Calculated properties

V6Ga2C (space group I4/mmm), (101) surface, 13.2 Å film by LDA => D(E) averaged from about 0.2 eV below to about 0.2 eV above E_F 0.841 states/eV per atom